MgCd4S5 in R3m, -3.6% biaxial strain parallel to (11-20), zero out-of-plane strain by HSE => computed minimum direct band gap 2.476 eV, E_strain 28.83 meV/atom, average in-plane normal stress (+ tensile, − compressive) -5.496 GPa